Calculated properties

DFT-r2SCAN gives MnNiRuSn (F-43m, No. 216) an atomic volume of 15 A^3/atom.
DFT-r2SCAN predicts that PtCrRhO6 (P-31c, No. 163) has a magnetization M of 0.1 μB/atom.